* otherwise H-covered Si(001)-2×1, reaction SiH4(g) → SiH3* + H* (dissociative adsorption) at the two atoms of one dimer (bare Si and bare Si), 2.36 nm² cell: r2SCAN+rVV10 (remark: this method missed its lab check on barriers) activation barrier (from the adsorbed state) 0.20 eV, transition-state energy (relative to the separated reactants) -0.10 eV, reverse barrier 2.26 eV, overall barrier (largest rise from any state to a later one) 0.20 eV
* α-cristobalite SiO2(101) with single silanols (one OH per surface Si) at 4.9 per nm², reaction O-SiH(NMe2)2* + H2O → O-SiH(NMe2)(OH)* + HNMe2 (co-reactant's ligand exchange; following O-H* + SiH(NMe2)3 → O-SiH(NMe2)2* + HNMe2; the grafted Si is bonded to one O of the surface), 1.63 nm² surface cell: rev-vdW-DF2//r2SCAN+rVV10 (remark: r2SCAN+rVV10 missed its lab check on barriers; a higher saddle may lie on the way) activation barrier (from the adsorbed state) 0.88 eV, transition-state energy (relative to the separated reactants) 0.17 eV
* β-Si3N4(0001) with a NH2 coverage of 6.0 nm⁻² and a NH coverage of 6.0 nm⁻², etch step (*N)SiF3 + H2O(g) + H2O(g) → *NH + H2O(g) + SiF3(OH)(g) (H2O breaking the last Si-N back bond, with a second H2O as the proton's relay; once the site has reacted with 2 HF; the site also has a dative bond), 1.50 nm² surface cell: HSE06-D3(BJ)//r2SCAN+rVV10 (remark: r2SCAN+rVV10 missed its lab check on barriers; a higher saddle may lie on the way; other bonds change too; the reference surface relaxed to a lower form) activation barrier (from the adsorbed state) 1.15 eV, transition-state energy (relative to the separated reactants) 0.05 eV
* otherwise bare Si(001)-(2×1), reaction H* + H* → H2(g) (recombinative desorption) at the two atoms of one dimer (Ge-H and Ge-H), 2.36 nm² surface cell: RPBE//r2SCAN+rVV10 (remark: r2SCAN+rVV10 missed its lab check on barriers; a higher saddle may lie on the way; other bonds change too; the surface rearranged as it relaxed) activation barrier 1.83 eV, reverse barrier (from the adsorbed products) 0.99 eV